gaseous S(O)H, name: hydridooxosulfur; B2GP-PLYP-D3(BJ)//ωB97X-D3(BJ) (remark: not checked against measurements); vertical IP 10.05 eV; adiabatic ionization energy 9.99 eV; vertical EA 1.05 eV; VDE (anion) 1.31 eV
N on O's site in amorphous In-Ga oxide (In:Ga = 1:2), at an O site originally bonded to Ga at 1.82 Å, In at 2.10 Å, In at 2.21 Å; HSE06 (relaxed in HSE06) (remark: a learned potential made the glass; not checked against measurements, and a related check on crystals missed; one site in one model); E_c − ε(0/+) 1.57 eV; E_c − ε(−/0) 0.91 eV; ε(−/+) − E_v 1.60 eV; ε(0/+) − E_v 1.27 eV; ε(−/0) − E_v 1.93 eV
amorphous mixed oxide of indium, gallium and zinc in the atomic proportions 1:1:4, O atom (neighbours Ga at 1.85 Å (which has 4 O), Ga at 1.88 Å (3 O), Zn at 2.01 Å (5 O); 2.78 Å from the defect) at an O vacancy (charge 0; the missing O was bonded to 1 In, 1 Ga and 1 Zn; nearest metals Ga at 1.4 Å, In at 1.8 Å, Zn at 2.5 Å, In at 3.5 Å and In at 3.5 Å), 1 eV broadening, energy scale calibrated to ZnO's measured peak; r2SCAN with half a core hole (remark: such values missed their lab check; a learned potential made the glass); O K-edge XANES onset energy at σ = 0.25 Mb 531.75 eV; E_centroid (O K-edge XAS, 528–548 eV) 538.95 eV; O K-edge XAS peak position (1st of 2 peaks) 537.0 eV; O K-edge XAS peak position (peak 2 of 2) 545.2 eV
amorphous mixed oxide of indium, gallium and zinc in the atomic proportions 1:2:1, Ga atom (bonded to 5 O; 2.42 Å from the defect) at interstitial H (charge -1; as a hydroxyl; nearest metals Ga at 2.4 Å, Zn at 2.5 Å, Zn at 2.5 Å, In at 2.6 Å and Ga at 2.8 Å); LAK on r2SCAN geometries (remark: such values missed their lab check; a learned potential made the glass; metals trap two of the electrons, and in HSE06 such forms are almost never as stable as charge +1); quadrupole interaction constant C_Q of the ⁷¹Ga nucleus -12.5 MHz
reaction [Ta(C₄H₄O₆)(OH)₃(H₂O)](aq) ⇌ [Ta(C₄H₃O₆)(OH)₃]⁻(aq) + H₂O + H⁺(aq), ligand, in any protonation state: L-tartrate; DLPNO-CCSD(T)/CBS//B3LYP-D4 plus ωB97M-V/SMD solvation with no outer waters and a literature proton hydration energy (remark: the same calculation in ωB97M-V/SMD missed its lab check; the method's mean absolute error on like measurements is 4.4 log units); −log K_a at 25 °C 0.3
amorphous mixed oxide of indium, gallium and zinc in the atomic proportions 2:1:3, Zn atom (bonded to 4 O; 2.11 Å from the defect) at an O vacancy (charge +2; the missing O was bonded to 1 In, 1 Ga and 2 Zn; nearest metals Zn at 2.1 Å, Zn at 2.2 Å, In at 2.4 Å, Ga at 2.5 Å and In at 3.0 Å); LAK on r2SCAN geometries (remark: such values missed their lab check; a learned potential made the glass); zinc-67 quadrupolar coupling C_Q 21.9 MHz
gaseous Ge(NMe2)2(OH)2; PBE0-D3(BJ); Ge-N bond distance, center to ligand 1.799 Å; Ge-O bond distance, center to ligand 1.778 Å; IAO charge on the central Ge 1.49 e; central-atom Ge charge from Bader charge analysis 2.34 e
ZnMe2 adsorbed on bare bixbyite In2O3(111), coverage 0.56 per nm², reacted: split into ZnCH3 (on O) and CH3 (on O), 1 Zn-C bond opened; r2SCAN+rVV10 (remark: not checked against measurements; electrons probably enter the slab's conduction band, so it's sensitive to the cell and method; other products may be lower); E_ads for reactive adsorption from the gas phase (negative if exothermic) -1.98 eV
Pd2 Si1 [P6̄2m], H at a vacancy trap on the Pd sublattice, the lowest of the inequivalent Pd sites, H next to 2 Pd, including the vacancy's formation, H taken from H2 gas, removed Pd referred to the pure element; DFT (r2SCAN) (remark: not checked against measurements); solution energy without ZPE correction 1.89 eV; heat of solution with zero-point correction 1.92 eV
β-Ga₂O₃ [C2/m], diffusion of Ga-site Si via Ga vacancies, path: the lowest for long-range travel within one plane, charge -2; hybrid DFT (HSE06) (remark: depends on the cell's size; a rival form or path lies close; not checked against measurements); lowest principal component of the activation elastic dipole tensor, transition state minus the orientation average of the ground state (positive if the crystal expands) -1.0 eV; intermediate principal value of the saddle-point elastic dipole tensor relative to the orientation-averaged ground state (positive = expansive) 2.4 eV; largest principal value of the saddle-point elastic dipole tensor relative to the orientationally averaged ground-state dipole tensor (positive for lattice expansion) 12.7 eV
cyclo[CH(SiI2)CHCHCHCH] adsorbed on Si-terminated ZrSi2(021) (axes c < a < b); RPBE//rev-vdW-DF2 (remark: the same calculation in rev-vdW-DF2 missed its lab check; some starts fell apart, so it may be short-lived); E_f (vs. HI(g), SiH₄(g), CH₄(g), H₂(g)) 5.76 eV
baddeleyite-type HfO₂, Cᵢ, charge +1, spin 1/2, about C1 symmetry, nucleus: O with 4 Hf at 2.08 to 2.24 Å, 2.54 Å from the atom with the most spin; hybrid DFT (HSE06); p-orbital spin population in the atom's PAW sphere 0.014 electrons
an extra Li atom in hydrogenated amorphous silicon carbonitride (SiCN:H) with 21% H, Fermi level at mid-gap; DD-PBE0 on r2SCAN geometries (remark: not checked against measurements; the glass is a bond-switching model; no lower charge was tried; the guest binds to a flaw of the glass in some cells); most stable charge state 1 e
[Cu(NO₃)(H₂O)₃] in water, tetrahedral, singlet, ligand bound by 1 O; ligand, in any protonation state: nitrate; B3LYP-D4/C-PCM with no outer waters; O–H bond length for the most positively charged H 0.971 Å; ZPVE 228.2 kJ/mol; Cu coordination number 4
gas-phase dissociation HfCl(OMe)2⁻ → Hf(OMe)2⁻ + Cl; ωB97M-V//ωB97X-D3(BJ) (remark: not checked against measurements); dissociation energy D_0 5.53 eV
HfSiO4 [I41/amd], Y on Hf's site, charge -1, atom: Hf with 8 O at 2.09 to 2.33 Å, 3.6 Å from the defect; PBEsol ΔSCF on r2SCAN geometries (remark: such values missed their lab check, which had only other elements; the frozen core may make Hf's shifts 10 to 20% too large); E_B(Hf 4f) − E_B(Hf 4f, perfect crystal) -0.32 eV
bare Ir(111) slab, C atom (in CH3; bonded to 3 H, and to 2 Ir of the surface) of reacted BMe3 (split into C2H6B (on Ir) and CH3 (on Ir)), coverage 0.98 per nm²; r2SCAN+rVV10 (remark: other products may be lower); minimum bond distance r_min(C–H) 1.09 Å; d_max(C–H) 1.19 Å; shortest C–Ir bond length to the surface 2.12 Å; max. C-Ir bond length (adsorbate-substrate) 2.34 Å; height relative to the topmost heavy atom of the surface before adsorption 1.9 Å
gaseous Se(SiH3)2, name: bis(silyl)selenium; ωB97M-V without VV10//ωB97X-D3(BJ) (remark: not checked against measurements); average static electronic dipole polarizability 12.6 Å^3
benzaldehyde adsorbed on amorphous SiO2 with 4.1 F per nm², coverage 0.69 per nm², intact; RPBE-D3//r2SCAN+rVV10 (remark: not checked against measurements; one small patch, and a learned potential made the glass; the surface is metastable, as it has a lower form); ΔE_ads (negative means binding) -0.60 eV
a 3-atom Bi cluster on Mo(110), unreacted with the surface; r2SCAN+rVV10 (remark: this method missed its lab check); energy of the heaped or upright form less the flat-lying form 3.21 eV
amorphous Si₃N₄ surface with 4.3 NH₂ nm⁻² and 4.3 NH nm⁻², reaction N-H* + Mo(C6H6)2 → N-Mo(C6H6)(C6H6·H)*, 1.16 nm² cell, gas at 10 Pa; transition-state theory on r2SCAN+rVV10 (remark: this method missed its lab check on sticking probabilities; a lower path may exist; an approximate top, which may be no true saddle; its edge-sharing tetrahedra may be unusually reactive; one patch of a glass that a learned potential made; the slab has a lower form); log10 of the frequency factor for reaction of the adsorbed molecule in s⁻¹ at 250 °C 11.7; base-10 logarithm of the unimolecular rate constant from the adsorbed state in s⁻¹ at 250 °C -4.7
F-43m 3C-SiC with 1.56% Te occupancy of the C site (7.6×10²⁰ cm⁻³), periodic array of neutral dopants, at the undoped r2SCAN lattice, no spin-orbit coupling; DFT (r2SCAN) (remark: not checked against measurements); root-mean-square matrix element for electron scattering by dopants, multiplied by the cell volume, at wavevector transfer 1.44 Å⁻¹ and 0.00 eV from the band edge 210 eV Å³
formation of Mo(NH)Cl* and H* from Mo(NH₂)Cl* on the Mo/N-terminated β-Mo₂N(001) slab; rev-vdW-DF2; breaking N-H bond distance at the TS 1.43 Å; imaginary frequency of the transition state (magnitude, rigid slab) 1334 cm⁻¹; q_ads(TS), net Bader charge -0.68 e; ZPVE correction to the forward barrier height -0.20 eV
CuAu-ordered GaAlAs2 [P-4m2], Cu on Ga's site, an ordered alloy, with the pure elements as reservoirs; hybrid DFT (HSE06) (remark: not checked against measurements); defect formation energy at mid-gap 1.80 eV; ground-state defect charge for E_F − E_V = E_g/2 -2 e; defect formation energy of the 0 charge state for E_F at the valence band edge 2.53 eV; defect formation energy of the -1 charge state for E_F at the valence band edge 2.87 eV; defect formation energy of the -2 charge state for E_F at the valence band edge 3.65 eV